Calculations on the (11-20) surface of Sc2SiSe (R-3m) (3.8 Å film) with vdW-DF2 (remark: doubtful: it includes the strain energy of another functional's geometry) yield a surface energy of 1.0 J/m^2.
Calculations on a Sb$_\text{Si}$ center in Ba$_{2}$Ga$_{3}$Si (P$\bar{6}$m2, no. 187) (substituted fraction x = 1/4) with SCAN+rVV10 yield a mean density of states in a window of roughly ±0.4 eV centred on E$_{F}$ of 0.469 states/eV per atom.
With r2SCAN, we obtain for the (100) surface plane of CaRuGa$_{2}$ (Pnma, no. 62) (3.7 Å thick film) a mean density of states in a window of roughly ±0.2 eV centred on E$_{F}$ of 0.758 states/eV per atom.
Calculations on a neutral Rh$_\text{Si}$ center in NbRh$_{5}$Si (P4/mmm, no. 123) (28-atom supercell) with HSE06 yield a mean density of states in a window of roughly ±0.4 eV centred on E$_{F}$ of 0.622 states/eV per atom.
With HSE06, we obtain for TiNb4 (I4/m) a calculated E$_{g}$ of 0.0 eV.
With HSE06, we obtain for Mg₃SnSTeSe₂ (Cm) a cell volume per atom of 23 Å³ per atom.
Calculations on a neutral Va$_\text{Mg}$ center (next to 4 Te) in Mg$_{4}$STe$_{3}$ (Pmm2, no. 25) (32-atom supercell) with vdW-DF (remark: doubtful: the moment doesn't fit the electron count, so bands are partly filled on this k-mesh) yield a total spin magnetic moment of the cell of 1.807 μB and a max. atomic spin moment m$_{s}$ of 0.343 μB.
With r2SCAN, we obtain for BaInGaO$_{4}$ (Imma, no. 74) a conduction-band effective mass of 0.30 m_e.
With DSH+SOC, we obtain for a S$_\text{O}$ center (site 1 of 2) in Na$_{5}$InO$_{4}$ (Pmmn, no. 59) (substituted fraction x = 1/16) a calculated largest energy gap near the Fermi level of 4.827 eV and a calculated ε(lowest unoccupied) − ε(highest occupied) of 4.827 eV.
Calculations on a neutral Va$_\text{C}$ center (site 1 of 2) in Hf$_{4}$C$_{3}$O (Cmmm, no. 65) (32-atom simulation cell, with respect to the elemental phases) with r2SCAN yield a defect formation enthalpy ΔH$_{f}$ of 3.4 eV.
With HSEsol, we obtain for the (110) surface of ZrAu2Al (Fm-3m) (9.3 Å film) an E$_{vac}$ − E$_{F}$ of 4.6 eV.
Calculations on BaPdS$_{2}$ (Cmcm, no. 63) with PBEsol yield a cell volume per atom of 25 Å³ per atom.
With PET-OMat-S (machine-learned potential), we obtain for Li substituting for Al in MoSi2-type Au2Al (I4/mmm) (1 in 9) a substitution energy of -0.7 eV.
With r2SCAN+SOC, we obtain for the (110) surface plane of Zr$_{2}$AuZn (P4/mmm, no. 123) (4.4 Å thick film) a surface energy of 1.6 J/m^2.
Calculations on a neutral Va$_\text{Si}$ center (site 3 of 5) in Si$_{5}$C$_{3}$ (P3m1, no. 156) (32-atom supercell) with PBEsol yield a mean density of states in a window of roughly ±0.4 eV centred on E$_{F}$ of 0.109 states/eV per atom.
With r2SCAN+D3(BJ), we obtain for TaMo$_{2}$Se$_{3}$S$_{3}$ (Cm, no. 8) a formation enthalpy of -1.0 eV per atom.
Calculations on a neutral Va$_\text{Se}$ center (site 3 of 7) in Ti$_{2}$Sn$_{2}$SSe$_{7}$ (P3m1, no. 156) (36-atom supercell) with HSE06+D3(BJ) yield a calculated largest energy gap near the Fermi level of 0.598 eV and a calculated ε(lowest unoccupied) − ε(highest occupied) of 0.598 eV.
Calculations on the (0001) surface plane of Fe$_{2}$Co$_{3}$ (R$\bar{3}$m, no. 166) (10.1 Å thick film) with r2SCAN (remark: not the ground state) yield an E$_{vac}$ − E$_{F}$ of 4.9 eV.
With r2SCAN+D3(BJ)-ATM, we obtain for the (11-20) surface of CaNbO3 (R3c) (11.1 Å film) a surface energy of 1.5 J/m^2.
With SevenNet-0 (machine-learned potential), we obtain for Sr$_{2}$Na$_{4}$SeS$_{3}$ (Cm, no. 8) a transverse elastic wave velocity in the polycrystal of 2.528 km/s and a Debye temperature Θ$_{D}$ from the average sound velocity of 283.0 K.
Calculations on the (100) surface plane of ScAlO$_{3}$ perovskite (Pnma, no. 62) (10.4 Å thick film) with r2SCAN+D3(BJ) yield a CBM depth below vacuum of 2.9 eV.
With PBEsol, we obtain for the (11$\bar{2}$0) surface plane of Rb$_{2}$LiAlF$_{6}$ (P$\bar{3}$m1, no. 164) (8.8 Å thick film) a CBM depth below vacuum of 1.6 eV.
Calculations on an As$_\text{Sn}$ center in rutile SnO$_{2}$ (substituted fraction x = 1/8) with HSE06 yield a calculated largest energy gap near the Fermi level of 1.651 eV and a calculated ε(lowest unoccupied) − ε(highest occupied) of 0.000 eV. Experiment gives SnO2 (P42/mnm) a band gap of 3.5 eV (n-type electrode).
With GW (G0W0@HSE06), we obtain for AlAsSiS (P3m1, no. 156) a calculated E$_{g}$ of 2.3 eV.